{"compound": "PrCsSiO4", "space_group": "#11", "method": "r2SCAN meta-GGA", "energy separation ΔE to the next valence band [eV]": 0.00}
{"compound": "BaP2", "space_group": "#14", "method": "r²SCAN+rVV10", "energy separation ΔE to the next valence band [eV]": 0.04}